Calculated properties

| Formula | Symmetry | System | Functional | V/N [A^3/atom] |
|---|---|---|---|---|
| L10 PdCo | - | biaxial ε_∥ = +1%, (001) plane | MEAM (force field) | 13.1 |
| MoNbTaSi6 | #17 | P2221 atomic arrangement with 0% mixed pairs | DFT (PBE) | 14.3 |